Calculated properties

According to SevenNet-0 (machine-learned potential), the (10-10) surface of YSc2S3 (space group P-3m1) (6.4 Å film) has a surface energy γ of 1.0 J m-2.